formula, symmetry, functional, remark, result
Ti₁₅S₂₈, "P312, trigonal", r²SCAN+rVV10, -, energy of formation -1.53 eV/atom
(100) Nb₄Fe₅Ni₂Si surface, "C2/m, monoclinic", r2SCAN, -, surface energy 2.69 J/m2
MgSi4C4O, P3m1, r²SCAN+rVV10, -, density 3.28 g/cm³; energy above competing phases 20 meV/atom; cohesive energy 6.32 eV/atom
(001) CsPa₃O₂N₄ surface, "C2/m, monoclinic", r²SCAN+rVV10, -, ionization energy 1.02 eV
(101) SrRh₂Bi₂ surface, "P4/nmm, tetragonal", r²SCAN+rVV10, -, surface energy 0.93 J/m2
Al₄SnO₈, "P1̄, triclinic", r2SCAN, -, net moment 0.00 μB/atom
NaBa₅GeBiO₂, "Pnnm, orthorhombic", HSE06, -, calculated band gap 0.24 eV
(100) Pd₃₀Zn₄As surface, "Amm2, orthorhombic", "PET-MAD, on structures that it relaxed and DFT didn't", "on the first side of (100), next to Pd", "energy of H2's fragments side by side by a learned potential, which relaxed the structures -0.92 eV"